First-principles data

formula, space group, system, method, result
Ca2Cd2AlAs, P-6, +0.5% biaxial strain in the (0001) plane, DFT-PBEsol, "density of states within about 0.4 eV of the Fermi energy 0.293 states/eV per atom; energy relative to the unstrained structure 0.220 meV atom⁻¹; average in-plane normal stress (+ tensile, − compressive) 0.389 GPa"
Co2Ir, I4/mcm, -, DFT-PBE, density of states within about 0.4 eV of the Fermi energy 1.387 states/eV per atom; spin polarization near the Fermi level -36.85 %; largest single-site spin moment (m_max) 1.731 μ_B